Formula, Symmetry, Case, Theory, Remark, Result
Bi2Se2S, R3m, conduction electrons, HSE06 + spin-orbit coupling, -, "Seebeck coefficient (1e+18 cm⁻³ doping, 600 K) -320 μV K⁻¹; Seebeck coefficient (1e+19 cm⁻³ doping, 600 K) -206 μV K⁻¹; Seebeck coefficient (1e+20 cm⁻³ doping, 600 K) -83 μV K⁻¹"
Ba2Cu2TeSF2, P4mm, holes, HSE06 + spin-orbit coupling, -, "Seebeck coefficient (1e+18 cm⁻³ doping, 600 K) 590 μV K⁻¹; Seebeck coefficient (1e+19 cm⁻³ doping, 600 K) 392 μV K⁻¹; Seebeck coefficient (1e+20 cm⁻³ doping, 600 K) 203 μV K⁻¹; Seebeck coefficient (1e+21 cm⁻³ doping, 600 K) 85 μV K⁻¹"
MgHgTe2, P-4m2, conduction electrons, r2SCAN + spin-orbit coupling, -, "Seebeck coefficient (1e+18 cm⁻³ doping, 600 K) -305 μV K⁻¹; Seebeck coefficient (1e+19 cm⁻³ doping, 600 K) -138 μV K⁻¹; Seebeck coefficient (1e+20 cm⁻³ doping, 600 K) -84 μV K⁻¹"
Janus SnSeS, P3m1, holes, HSE06 + spin-orbit coupling, -, "Seebeck coefficient (1e+18 cm⁻³ doping, 600 K) 679 μV K⁻¹; Seebeck coefficient (1e+19 cm⁻³ doping, 600 K) 482 μV K⁻¹; Seebeck coefficient (1e+20 cm⁻³ doping, 600 K) 292 μV K⁻¹; Seebeck coefficient (1e+21 cm⁻³ doping, 600 K) 134 μV K⁻¹"
BaZrTeO6, P-31c, conduction electrons, r2SCAN + spin-orbit coupling, -, "Seebeck coefficient (1e+18 cm⁻³ doping, 600 K) -608 μV K⁻¹; Seebeck coefficient (1e+19 cm⁻³ doping, 600 K) -411 μV K⁻¹; Seebeck coefficient (1e+20 cm⁻³ doping, 600 K) -223 μV K⁻¹; Seebeck coefficient (1e+21 cm⁻³ doping, 600 K) -67 μV K⁻¹"
SrCaAs2, P-62m, electrons, HSE06 + spin-orbit coupling, -, "Seebeck coefficient (1e+18 cm⁻³ doping, 600 K) -601 μV K⁻¹; Seebeck coefficient (1e+19 cm⁻³ doping, 600 K) -448 μV K⁻¹; Seebeck coefficient (1e+20 cm⁻³ doping, 600 K) -250 μV K⁻¹; Seebeck coefficient (1e+21 cm⁻³ doping, 600 K) -63 μV K⁻¹"
CH3CsN2O, P2_12_12_1, hole-type charge carriers, HSE06 + spin-orbit coupling, "The holes are so heavy that they may hop rather than move in bands, which the calculation assumes", "Seebeck coefficient (1e+18 cm⁻³ doping, 600 K) 789 μV K⁻¹; Seebeck coefficient (1e+19 cm⁻³ doping, 600 K) 591 μV K⁻¹; Seebeck coefficient (1e+20 cm⁻³ doping, 600 K) 393 μV K⁻¹; Seebeck coefficient (1e+21 cm⁻³ doping, 600 K) 199 μV K⁻¹"
SrLaAgTe2S, Cmcm, holes, r2SCAN + spin-orbit coupling, -, "Seebeck coefficient (1e+18 cm⁻³ doping, 600 K) 569 μV K⁻¹; Seebeck coefficient (1e+19 cm⁻³ doping, 600 K) 374 μV K⁻¹; Seebeck coefficient (1e+20 cm⁻³ doping, 600 K) 199 μV K⁻¹; Seebeck coefficient (1e+21 cm⁻³ doping, 600 K) 74 μV K⁻¹"
Li4P4O8N4H4·4H2O, P-1, hole-type charge carriers, HSE06 + spin-orbit coupling, "The holes are so heavy that they may hop rather than move in bands, which the calculation assumes", "Seebeck coefficient (1e+18 cm⁻³ doping, 600 K) 750 μV K⁻¹; Seebeck coefficient (1e+19 cm⁻³ doping, 600 K) 551 μV K⁻¹; Seebeck coefficient (1e+20 cm⁻³ doping, 600 K) 352 μV K⁻¹; Seebeck coefficient (1e+21 cm⁻³ doping, 600 K) 139 μV K⁻¹"
GaNbF6, R-3, conduction electrons, HSE06 + spin-orbit coupling, "The electrons are so heavy that they may hop rather than move in bands, which the calculation assumes", "Seebeck coefficient (1e+18 cm⁻³ doping, 600 K) -838 μV K⁻¹; Seebeck coefficient (1e+19 cm⁻³ doping, 600 K) -640 μV K⁻¹; Seebeck coefficient (1e+20 cm⁻³ doping, 600 K) -441 μV K⁻¹; Seebeck coefficient (1e+21 cm⁻³ doping, 600 K) -243 μV K⁻¹"
BaPd2Se4, P2_1/m, conduction electrons, HSE06 + spin-orbit coupling, -, "Seebeck coefficient (1e+18 cm⁻³ doping, 600 K) -533 μV K⁻¹; Seebeck coefficient (1e+19 cm⁻³ doping, 600 K) -336 μV K⁻¹; Seebeck coefficient (1e+20 cm⁻³ doping, 600 K) -152 μV K⁻¹; Seebeck coefficient (1e+21 cm⁻³ doping, 600 K) -33 μV K⁻¹"
MgHg2S3, Imm2, conduction electrons, HSE06 + spin-orbit coupling, -, "Seebeck coefficient (1e+18 cm⁻³ doping, 600 K) -351 μV K⁻¹; Seebeck coefficient (1e+19 cm⁻³ doping, 600 K) -169 μV K⁻¹; Seebeck coefficient (1e+20 cm⁻³ doping, 600 K) -53 μV K⁻¹"
Sr4Zn3F14, P-62m, conduction electrons, r2SCAN + spin-orbit coupling, -, "Seebeck coefficient (1e+18 cm⁻³ doping, 600 K) -513 μV K⁻¹; Seebeck coefficient (1e+19 cm⁻³ doping, 600 K) -316 μV K⁻¹; Seebeck coefficient (1e+20 cm⁻³ doping, 600 K) -138 μV K⁻¹"
Y2VO4(AsO4), I-4m2, hole-type charge carriers, HSE06 + spin-orbit coupling, -, "Seebeck coefficient (1e+18 cm⁻³ doping, 600 K) 816 μV K⁻¹; Seebeck coefficient (1e+19 cm⁻³ doping, 600 K) 618 μV K⁻¹; Seebeck coefficient (1e+20 cm⁻³ doping, 600 K) 421 μV K⁻¹; Seebeck coefficient (1e+21 cm⁻³ doping, 600 K) 235 μV K⁻¹"
InPSeS3, P1, hole-type charge carriers, r2SCAN + spin-orbit coupling, -, "Seebeck coefficient (1e+18 cm⁻³ doping, 600 K) 615 μV K⁻¹; Seebeck coefficient (1e+19 cm⁻³ doping, 600 K) 418 μV K⁻¹; Seebeck coefficient (1e+20 cm⁻³ doping, 600 K) 240 μV K⁻¹; Seebeck coefficient (1e+21 cm⁻³ doping, 600 K) 127 μV K⁻¹"
Ca2VO3(AsO4), Cm, conduction electrons, r2SCAN + spin-orbit coupling, "The electrons are so heavy that they may hop rather than move in bands, which the calculation assumes", "Seebeck coefficient (1e+18 cm⁻³ doping, 600 K) -852 μV K⁻¹; Seebeck coefficient (1e+19 cm⁻³ doping, 600 K) -654 μV K⁻¹; Seebeck coefficient (1e+20 cm⁻³ doping, 600 K) -455 μV K⁻¹; Seebeck coefficient (1e+21 cm⁻³ doping, 600 K) -256 μV K⁻¹"
Mg(H2PO4)2·4H2O, P-1, hole-type charge carriers, r2SCAN + spin-orbit coupling, "The holes are so heavy that they may hop rather than move in bands, which the calculation assumes", "Seebeck coefficient (1e+18 cm⁻³ doping, 600 K) 776 μV K⁻¹; Seebeck coefficient (1e+19 cm⁻³ doping, 600 K) 578 μV K⁻¹; Seebeck coefficient (1e+20 cm⁻³ doping, 600 K) 379 μV K⁻¹; Seebeck coefficient (1e+21 cm⁻³ doping, 600 K) 178 μV K⁻¹"
double perovskite Sr2InSbO6, -, hole-type charge carriers, HSE06 + spin-orbit coupling, -, "Seebeck coefficient (1e+18 cm⁻³ doping, 600 K) 772 μV K⁻¹; Seebeck coefficient (1e+19 cm⁻³ doping, 600 K) 574 μV K⁻¹; Seebeck coefficient (1e+20 cm⁻³ doping, 600 K) 377 μV K⁻¹; Seebeck coefficient (1e+21 cm⁻³ doping, 600 K) 187 μV K⁻¹"
erbium oxyselenide (Er2O2Se), P-3m1, hole-type charge carriers, r2SCAN + spin-orbit coupling, -, "Seebeck coefficient (1e+18 cm⁻³ doping, 600 K) 582 μV K⁻¹; Seebeck coefficient (1e+19 cm⁻³ doping, 600 K) 385 μV K⁻¹; Seebeck coefficient (1e+20 cm⁻³ doping, 600 K) 198 μV K⁻¹; Seebeck coefficient (1e+21 cm⁻³ doping, 600 K) 72 μV K⁻¹"
NaScCl4, Pbcn, holes, HSE06 + spin-orbit coupling, "The holes are so heavy that they may hop rather than move in bands, which the calculation assumes", "Seebeck coefficient (1e+18 cm⁻³ doping, 600 K) 775 μV K⁻¹; Seebeck coefficient (1e+19 cm⁻³ doping, 600 K) 576 μV K⁻¹; Seebeck coefficient (1e+20 cm⁻³ doping, 600 K) 379 μV K⁻¹; Seebeck coefficient (1e+21 cm⁻³ doping, 600 K) 189 μV K⁻¹"
perovskite strontium tantalum oxynitride, -, hole-type charge carriers, r2SCAN + spin-orbit coupling, "The undoped crystal's own electrons and holes change the coefficient by 10 μV/K or more up to 10¹⁸ per cm³ at 900 K, and the second set's often at heavier doping and lower temperature too. Those values hang on the gap, and on giving electrons and holes the same relaxation time. r2SCAN usually makes a gap too narrow. HSE06 gives these bands a gap of 1.94 eV", "Seebeck coefficient (1e+18 cm⁻³ doping, 600 K) 602 μV K⁻¹; Seebeck coefficient (1e+19 cm⁻³ doping, 600 K) 406 μV K⁻¹; Seebeck coefficient (1e+20 cm⁻³ doping, 600 K) 224 μV K⁻¹; Seebeck coefficient (1e+21 cm⁻³ doping, 600 K) 91 μV K⁻¹"
Ir4Si5, P2_1/m, hole-type charge carriers, HSE06 + spin-orbit coupling, -, "Seebeck coefficient (1e+18 cm⁻³ doping, 600 K) -3 μV K⁻¹; Seebeck coefficient (1e+19 cm⁻³ doping, 600 K) -3 μV K⁻¹; Seebeck coefficient (1e+20 cm⁻³ doping, 600 K) -3 μV K⁻¹; Seebeck coefficient (1e+21 cm⁻³ doping, 600 K) -4 μV K⁻¹"
CuAlGeTe4, I-4, conduction electrons, r2SCAN + spin-orbit coupling, "The undoped crystal's own electrons and holes change the coefficient by 10 μV/K or more up to 10¹⁸ per cm³ at 300 K, up to 10¹⁹ at 600 K and up to 10²⁰ at 900 K, and the second set's often at heavier doping and lower temperature too. Those values, of which some even have their sign reversed, hang on the gap, and on giving electrons and holes the same relaxation time. r2SCAN usually makes a gap too narrow. HSE06 gives these bands a gap of 0.56 eV", "Seebeck coefficient (1e+18 cm⁻³ doping, 600 K) -21 μV K⁻¹; Seebeck coefficient (1e+19 cm⁻³ doping, 600 K) -184 μV K⁻¹; Seebeck coefficient (1e+20 cm⁻³ doping, 600 K) -124 μV K⁻¹; Seebeck coefficient (1e+21 cm⁻³ doping, 600 K) -70 μV K⁻¹"
zirconium disulfide (ZrS2), P6_3mc, conduction electrons, HSE06 + spin-orbit coupling, -, "Seebeck coefficient (1e+18 cm⁻³ doping, 600 K) -738 μV K⁻¹; Seebeck coefficient (1e+19 cm⁻³ doping, 600 K) -539 μV K⁻¹; Seebeck coefficient (1e+20 cm⁻³ doping, 600 K) -342 μV K⁻¹; Seebeck coefficient (1e+21 cm⁻³ doping, 600 K) -151 μV K⁻¹"
rhombohedral cadmium metastannate, -, hole-type charge carriers, HSE06 + spin-orbit coupling, -, "Seebeck coefficient (1e+18 cm⁻³ doping, 600 K) 888 μV K⁻¹; Seebeck coefficient (1e+19 cm⁻³ doping, 600 K) 690 μV K⁻¹; Seebeck coefficient (1e+20 cm⁻³ doping, 600 K) 491 μV K⁻¹; Seebeck coefficient (1e+21 cm⁻³ doping, 600 K) 294 μV K⁻¹"
Ba2YTaO6, Fm-3m, electrons, HSE06 + spin-orbit coupling, -, "Seebeck coefficient (1e+18 cm⁻³ doping, 600 K) -660 μV K⁻¹; Seebeck coefficient (1e+19 cm⁻³ doping, 600 K) -463 μV K⁻¹; Seebeck coefficient (1e+20 cm⁻³ doping, 600 K) -273 μV K⁻¹; Seebeck coefficient (1e+21 cm⁻³ doping, 600 K) -119 μV K⁻¹"
HgCdTe2, Pmn2_1, hole-type charge carriers, HSE06 + spin-orbit coupling, -, "Seebeck coefficient (1e+18 cm⁻³ doping, 600 K) 487 μV K⁻¹; Seebeck coefficient (1e+19 cm⁻³ doping, 600 K) 340 μV K⁻¹; Seebeck coefficient (1e+20 cm⁻³ doping, 600 K) 168 μV K⁻¹; Seebeck coefficient (1e+21 cm⁻³ doping, 600 K) 50 μV K⁻¹"
HfTi2N4, Cmcm, conduction electrons, r2SCAN + spin-orbit coupling, "The undoped crystal's own electrons and holes change the coefficient by 10 μV/K or more up to 10²⁰ per cm³ at 300 K, up to 10²⁰ at 600 K and up to 10²¹ at 900 K, and the second set's often at heavier doping and lower temperature too. Those values, of which some even have their sign reversed, hang on the overlap, and on giving electrons and holes the same relaxation time. r2SCAN can close a real gap. HSE06 gives these bands no gap", "Seebeck coefficient (1e+18 cm⁻³ doping, 600 K) 2 μV K⁻¹; Seebeck coefficient (1e+19 cm⁻³ doping, 600 K) 2 μV K⁻¹; Seebeck coefficient (1e+20 cm⁻³ doping, 600 K) -1 μV K⁻¹; Seebeck coefficient (1e+21 cm⁻³ doping, 600 K) -34 μV K⁻¹"
ZnInAlO4, Cmcm, conduction electrons, r2SCAN + spin-orbit coupling, -, "Seebeck coefficient (1e+18 cm⁻³ doping, 600 K) -422 μV K⁻¹; Seebeck coefficient (1e+19 cm⁻³ doping, 600 K) -230 μV K⁻¹; Seebeck coefficient (1e+20 cm⁻³ doping, 600 K) -80 μV K⁻¹"
distorted antiperovskite Ca3AsN, -, hole-type charge carriers, r2SCAN + spin-orbit coupling, -, "Seebeck coefficient (1e+18 cm⁻³ doping, 600 K) 566 μV K⁻¹; Seebeck coefficient (1e+19 cm⁻³ doping, 600 K) 371 μV K⁻¹; Seebeck coefficient (1e+20 cm⁻³ doping, 600 K) 196 μV K⁻¹; Seebeck coefficient (1e+21 cm⁻³ doping, 600 K) 71 μV K⁻¹"
Li3LaBi2, P-3m1, hole-type charge carriers, HSE06 + spin-orbit coupling, -, "Seebeck coefficient (1e+18 cm⁻³ doping, 600 K) -16 μV K⁻¹; Seebeck coefficient (1e+19 cm⁻³ doping, 600 K) -12 μV K⁻¹; Seebeck coefficient (1e+20 cm⁻³ doping, 600 K) 34 μV K⁻¹; Seebeck coefficient (1e+21 cm⁻³ doping, 600 K) 41 μV K⁻¹"
hexagonal lanthanum chloride, P6_3/m, conduction electrons, r2SCAN + spin-orbit coupling, "The electrons are so heavy that they may hop rather than move in bands, which the calculation assumes", "Seebeck coefficient (1e+18 cm⁻³ doping, 600 K) -918 μV K⁻¹; Seebeck coefficient (1e+19 cm⁻³ doping, 600 K) -719 μV K⁻¹; Seebeck coefficient (1e+20 cm⁻³ doping, 600 K) -521 μV K⁻¹; Seebeck coefficient (1e+21 cm⁻³ doping, 600 K) -322 μV K⁻¹"